Crystal  Case  Functional  Remark  Result
amorphous SiOCN with 11 at.% H (Si40O40N18C10H14 model)  reaction Si-C + HCl → Si-Cl + H-C of one molecule with one Si-C bond, at one 2.03 Å bond picked for a low transition state, with the attacked Si bonded to 1 O, 1 N and 2 C, and the leaving C to 4 Si at angles of 99°, 115° and 116° to the bond, before the molecule comes  r2SCAN+rVV10  the glass is a bond-switching model  Bader charge of the attacked Si 2.93 e; Bader charge of the leaving C -2.69 e
amorphous SiO2 containing one OH for every six silicon atoms (simulated as Si36O75H6)  reaction Si-OH + H2S → Si-SH + H2O of one molecule with one Si-OH bond, at one 1.62 Å bond picked as typical, with the attacked Si bonded to 4 O, and the leaving O to 1 H and 1 Si at an angle of 114° to the bond, before the molecule comes  r2SCAN+rVV10  the glass is a bond-switching model  Bader charge of the attacked Si 3.25 e; Bader charge of the leaving O -1.46 e